Q: What does DFT-LDA give for As substituting for Se in Nb2S3Se [P3m1] (1 in 4)?
A: The N(E) within ~0.4 eV of E<sub>F</sub> is 0.699 states/eV per atom.